Ru2O5(20-1) surface in C2/c, terminated by O (out of 5 O), with half a plane of Ru, 4 O (out of 5 O) and 2 Ru beneath by DFT-r2SCAN → vacuum work function 6.5 eV
wurtzite AlN, Y_Al-N_i complex by DFT-r2SCAN → charge-state transition level (3+/2+) referenced to the VBM -0.31 eV, charge-state transition level (2+/+) referenced to the VBM 0.22 eV, charge-state transition level (+/0) referenced to the VBM 1.28 eV, charge-state transition level (0/−) referenced to the VBM 2.08 eV, charge-state transition level (−/3−) referenced to the VBM 4.21 eV
La4PdO7 in C2/m, (20-1) surface, ending in O over La by DFT-r2SCAN → γ_surf 0.7 J m-2
tetragonal DyNbO4, Dy_Nb by DFT-HSE06 (remark: 4f levels left out) → charge-state transition level (3+/2+) referenced to the VBM 0.30 eV, charge-state transition level (3+/2+) under the CBM 5.16 eV, charge-state transition level (2+/2−) referenced to the VBM 1.25 eV, charge-state transition level (2+/2−) under the CBM 4.21 eV
orthorhombic GeS2 in Fdd2, self-trapped hole (STH) by r²SCAN+rVV10 → polaron binding energy 0.17 eV, level energy relative to the VBM (E − E_VBM) 0.66 eV, lattice distortion energy 0.49 eV
Be2Si2As3P in C2, Al_Si, at the chemical potential limit most favorable to the defect by r²SCAN with HSE06 band edges → formation energy at the VBM for charge state 0 0.88 eV, formation energy at the VBM for charge state -1 0.93 eV
wurtz-kesterite Li2ZnSnSe4, Zn_Sn by r²SCAN with HSE06 band edges (remark: further charges may be stable) → charge-state transition level (2+/0) referenced to the VBM 0.31 eV, charge-state transition level (2+/0) under the CBM 2.26 eV, charge-state transition level (−/2−) referenced to the VBM 1.47 eV, charge-state transition level (−/2−) under the CBM 1.10 eV
scheelite-type SrWO4, O_i by r²SCAN with HSE06 band edges → number of singly occupied orbitals in the +2 charge state 0.00, number of singly occupied orbitals in the +1 charge state 1, number of singly occupied orbitals in the 0 charge state 0.00, number of singly occupied orbitals in the -1 charge state 1, number of singly occupied orbitals in the -2 charge state 0.00
AgZn2AlS4 in I-42m, H_i, at the chemical potential limit most favorable to the defect by r²SCAN with HSE06 band edges → formation energy at the VBM for charge state +1 0.15 eV, formation energy at the VBM for charge state 0 2.61 eV, formation energy at the VBM for charge state -1 4.21 eV
Mg2Cd2Te3Se(11-1) surface in C2, MgCdTeSe-terminated, with Mg beneath and, on the other side, CdTe-terminated, with Te beneath by r²SCAN+rVV10 → mean surface excess energy per unit area 0.44 J m-2, isotropic part of the mean tensile surface stress 0.2 N/m
PdCrO2(01-12) surface in R-3m, O-terminated, with PdCr beneath by DFT-r2SCAN → outward displacement of the outermost O atoms relative to the slab centre -0.04 Å
ZrNi2 in Fd-3m, neutral Ni vacancy, Ni-rich by DFT-r2SCAN → unrelaxed defect formation energy 2.60 eV, change in net magnetic moment 0.0 μB
CdZn2O3(010) surface in Cc, CdZnO-terminated, with O beneath, from the bulk band edges by DFT-HSE06 → E_vac − E_CBM 4.8 eV
BaSr2Ca(111) surface in Fm-3m, Sr-terminated, with Ca beneath and, on the other side, Ba-terminated, with Sr beneath by DFT-r2SCAN → mean surface excess energy per unit area 0.46 J m-2, isotropic part of the mean tensile surface stress 0.3 N/m
monoclinic ZrO2 in P21/c, F_O-Mg_Zr complex by DFT-HSE06 (remark: shallow levels aren't counted) → lowest stable q -1 e
Gd2CuO4 in Cmce, (311) surface, ending in half a plane of O over 2 O and Gd2O, from the bulk band edges by DFT-r2SCAN → valence band maximum below the vacuum level 5.4 eV